{"formula": "(10-10) HfTiC2 surface", "sg": "R-3m", "case": "4.6 Å film", "xc": "PBE", "surface energy [J/m2]": 4.00}
{"formula": "(010) Ta3Nb surface", "sg": "Cmmm", "case": "9.4 Å film", "xc": "PBE", "density of states within about 0.2 eV of the Fermi level [states/eV per atom]": 1.383}
{"formula": "magnesium tungstate", "sg": "I4_1/amd", "expt.": "MgWO4 (monoclinic, P2/c): formation enthalpy -1535 kJ/mol (298 K)", "xc": "RPBE", "remark": "doubtful: it includes the strain energy of another functional's geometry", "formation energy [eV/atom]": -2.18}
{"formula": "MgZnPI", "sg": "P3m1", "xc": "PBEsol", "formation energy [eV/atom]": -0.45}
{"formula": "Ta6CN2", "sg": "P312", "case": "neutral N vacancy (site 1 of 2), 27-atom cell, from the pure elements", "xc": "PBE", "remark": "doubtful: it includes the strain energy of another functional's geometry", "formation energy [eV]": 3.79}
{"formula": "Ag3Cu2In", "sg": "P-6m2", "case": "neutral Cu-on-In antisite defect, 24-atom cell, from the pure elements", "xc": "PBEsol", "remark": "doubtful: it includes the strain energy of another functional's geometry", "formation energy [eV]": -0.08}
{"formula": "In2PAs", "case": "(11-20) surface slab, about 10 Å thick ({110} on the underlying cubic axes)", "xc": "RPBE", "work function [eV]": 4.30}
{"formula": "MoReS4", "sg": "Pm", "case": "2D sheet, 1 layer", "xc": "PBE+D3(BJ)", "work function [eV]": 4.47}